Computed values

compound	space group	system	method	remark	result
gas-phase dissociative electron attachment e⁻ + GaMe2(CF3) → GaMe2 + CF3⁻	-	-	ωB97M-V//ωB97X-D3(BJ)	not checked against measurements	thermochemical threshold E<sub>th</sub>(0 K) 1.52 eV
rock salt GaN with Zn on 12.5% of the cation sites and Mo on 4.17% of the cation sites	-	stress-free, one quasi-random Ga40Zn6Mo2N48 cell	r²SCAN+rVV10	-	volume per cation site 19.06 Å3
Si•(O₂Si) dangling bond near the Si(110)/SiO<sub>2</sub> boundary	-	1.4 Å into the amorphous SiO2 from interface 1, total charge 0, reaction: Si-H → bare Si + H in a nearby bond	RPBE	one path at one site in one model; the bonds that change differ from those named; the same calculation in HSE06 missed its lab check	energy difference between final and initial states, E<sub>f</sub> − E<sub>i</sub> 2.29 eV
amorphous Si3N4 with 4.3 NH2 and 4.3 NH per nm²	-	reaction [C2H3O2]* + Mo(C6H6)2 → [C2H3O2]Mo(C6H6)* + C6H6 at a full inhibitor layer of acetic acid (bound by AcOH + NH2* → C2H3O2* + NH3; 4.3 per nm²), less one molecule per cell,, 1.16 nm² cell, gas at 10 Pa	transition-state theory on rev-vdW-DF2//r²SCAN+rVV10	not checked against measurements; a structure isn't fully relaxed; from a constrained structure, not a true saddle; its edge-sharing tetrahedra may be unusually reactive; one patch of a glass that a learned potential made; the separated products may be too high; the slab has a lower form; the true top may be higher; with estimated vibrations	lg(r<sub>net</sub> / s⁻¹) per site, competing pathways excluded, T = 150 °C -1.0; lg(r<sub>net</sub> / s⁻¹) per site, competing pathways excluded, T = 250 °C -0.9; lg(r<sub>net</sub> / s⁻¹) per site, competing pathways excluded, T = 350 °C -0.8
interstitially incorporated O<sub>2</sub> molecule in amorphous indium-gallium oxide (In:Ga molar ratio of 1:2)	-	at the edge of a void, where it stays an S = 1 O<sub>2</sub> molecule at net charge 0, neither O attached to a metal atom	r2SCAN meta-GGA	a learned potential made the glass; not checked against measurements, and a related check on crystals missed; one site in one model; includes a lasting rearrangement of the glass	(0/2-) transition level below the conduction band 0.31 eV; (-/2-) double acceptor level below the conduction band 0.31 eV
one Mg atom on free-standing monolayer h-BN with an isolated B vacancy, rim-substituted by 3 O atoms	-	-	r²SCAN+rVV10	this method missed its lab check	adsorption energy at the most stable site, relative to the isolated atom (positive = bound) 0.17 eV; saddle-point energy for permeation relative to the free atom 2.45 eV; energy at the most stable site relative to bulk Mg 1.64 eV; energy of the penetration transition state referenced to bulk Mg 4.26 eV; energy at the most stable site relative to an adatom on the pristine sheet -0.03 eV; ΔE<sub>TS</sub> for passing through the sheet (ref. adatom on pristine sheet) 2.59 eV
wurtzite Zn<sub>0.67</sub>Mg<sub>0.33</sub>O with 16.7% Be on the cation sublattice	-	zero pressure, one Zn<sub>24</sub>Mg<sub>16</sub>Be<sub>8</sub>O<sub>48</sub> SQS, single-domain state	DFT-LDA	not checked against measurements	piezoelectric stress coefficient e<sub>33</sub> 1.46 C m⁻²; piezoelectric stress coefficient e<sub>31</sub> -0.66 C m⁻²; piezoelectric stress coefficient e<sub>15</sub> -0.47 C m⁻²; thin-film piezoelectric stress constant e31,f (clamped) -1.43 C m⁻²
Rh(acac)(CO)2 adsorbed on Al/Rh-terminated RhAl(110)	-	acac: acetylacetonate	rev-vdW-DF2	-	longest C-O bond length in the adsorbate 1.38 Å; longest Rh-C bond length in the adsorbate 2.02 Å
a-InZnO (In:Zn = 1:1)	-	In atom (bonded to 6 O at 2.11 to 2.28 Å), quenched sample no. 3, free of defects	r2SCAN meta-GGA	such values missed their lab check, which had only other elements; a learned potential made the glass	C_Q(¹¹⁵In) 155 MHz; electric field gradient asymmetry parameter 0.73
Ga<sub>2</sub>O<sub>3</sub> with an amorphous structure	-	O atom (bonded to 3 Ga; 2.68 Å from the defect) (the higher in coupling of 2 such) at an O vacancy holding one H (charge -1; as H on metal; the missing O was bonded to 3 Ga; nearest metals Ga at 1.1 Å, Ga at 1.6 Å, Ga at 2.5 Å, Ga at 3.1 Å and Ga at 3.4 Å)	HSE06 on r²SCAN geometries	such values missed their lab check; a learned potential made the glass; metals trap two of the electrons, and in HSE06 such forms are almost never as stable as charge +1	¹⁷O C_Q 5.44 MHz
amorphous-phase Al<sub>2</sub>O<sub>3</sub>	-	reaction Al-O + HCl → Al-Cl + H-O of one molecule with one Al-O bond, representative scissile bond of 1.83 Å, attacked Al center 5-fold coordinated by O, departing O 3-fold by Al, angled 98° and 107° from that bond	PBE0-D3(BJ) on r²SCAN+rVV10 geometries	a learned potential made the glass; the molecule falls apart with no barrier; the attacked bond doesn't fully break	calculated product-state energy gap of the cell at the Gamma point 5.88 eV
gaseous NiS⁺	-	quartet, cation of: nickel monosulfide	ωB97M-V//ωB97X-D3(BJ)	the doublet is spin-contaminated, so the true gap may differ much	change in electronic energy from quartet to doublet 0.18 eV
hydroxylated m-ZrO<sub>2</sub>(-111), bridging OH coverage 4.5 nm⁻²	-	reaction O-H* + MoO2Cl2 → O-MoO2Cl* + HCl at a full inhibitor layer of acetic acid (bound by AcOH + OH* → C2H3O2* + H2O; 4.5 per nm²), less one molecule per cell,, at a gas pressure of 10 Pa, in a 1.33 nm² simulation cell	transition-state theory on ωB97M-V//r²SCAN+rVV10	not checked against measurements; with estimated vibrations	Arrhenius parameter E<sub>a</sub> for the rate constant from the adsorbed state at 400 °C 1.38 eV; log10 of the rate constant from the adsorbed state in s⁻¹ at 400 °C 2.9; log10 of the fraction of impinging molecules that react at 400 °C -0.1
Al<sub>3</sub>Ni<sub>2</sub>	P-3m1, no. 164	Ni antisite on the Al site, aluminum site, Wyckoff 1a	LAK + defect scattering theory	not checked against measurements	average residual resistivity per at.% over crystal directions, dilute limit 22.2 μΩ cm per at.%
2H-MoS2	P63/mmc	Nb on Mo's site next to interstitial H, 2H polytype, at the measured lattice, charge 0, Cs symmetry, local vibrational mode: the highest of 3, mainly a stretch of S-H	HSE06 hybrid DFT	the structure may be metastable in r2SCAN	harmonic frequency ω 2536 cm-1
pair of neutral Cr and Se atoms in vacuum	-	zero of energy at infinitely separated atoms, lowest electronic state obtained	scalar-relativistic MP2	not checked against measurements	interatomic potential energy U(r) at r = 1.5 Å 9.056 eV; interatomic potential energy U(r) at r = 1.6 Å 4.655 eV; interatomic potential energy U(r) at r = 1.8 Å -0.103 eV